Calculated properties

Compound  Space group  System  Method  Remark  Result
MoP  P-6m2  Pt migration by the interstitial mechanism  DFT-r2SCAN  -  net atomic charge of Pt from Bader analysis, lowest-energy state -1.24 e; m_Pt, lowest-energy state 0 μ_B; ΔV_rel (ground state) 23.6 Å^3; closest Pt-P contact in the lowest-energy structure 2.16 Å; closest Pt-Mo contact in the lowest-energy structure 2.63 Å
bare (111)-oriented platinum surface  -  surface Pt atom (bonded to 9 Pt, and to C and Co of the adsorbate; 0.2 Å above the adsorbate-free surface's top heavy atom) beside the adsorbed product of the step Co(C5H5)(CO)* → Co(C5H5)* + CO* (earlier: CoCp(CO)2 dissociates at its bond to CO), θ = 0.94 nm⁻²  r2SCAN on r2SCAN+rVV10 geometries  the program warned about the relaxation's electronic state; the product may have lower forms  ground-state q_Bader(Pt) -0.04 e; net Bader charge of the core-ionized platinum atom, core-hole charge included 0.03 e
B2Ti  #191  platinum at the titanium position  DFT-r2SCAN  -  QTAIM atomic charge q(Pt) -0.17 e; local magnetic moment on Pt 0 μ_B; relaxation volume ΔV_rel 3.2 Å^3; closest Pt-B contact 2.42 Å; closest Pt-Ti contact 3.02 Å